First-principles data

1. the reaction ScCp3(g) + 3/2 [AlI3]2(g) + 6 H2(g) → Al3Sc(s) + 3 CpH(g) + 9 HI(g): optB88-vdW//rev-vdW-DF2 (remark: this method missed its lab check, putting depositions too far uphill) ZPE-uncorrected reaction energy (electronic energies only) 11.89 eV, ΔG at 200 °C with each gas at 1 bar 8.90 eV, ΔG at 300 °C with each gas at 1 bar 8.32 eV, ΔG at 400 °C with each gas at 1 bar 7.75 eV
2. overall reaction 5 Ti(C6H6)2(g) + 9 SiH2Cl2(g) → Ti5Si3(s) + 10 C6H6(g) + 6 SiHCl3(g) + 6 H2(g): r2SCAN+rVV10//rev-vdW-DF2 (remark: this method missed its lab check, putting depositions too far uphill) ZPE-uncorrected reaction energy (electronic energies only) -6.32 eV, ΔG at 200 °C with each gas at 1 bar -10.76 eV, ΔG at 300 °C with each gas at 1 bar -11.66 eV, ΔG at 400 °C with each gas at 1 bar -12.56 eV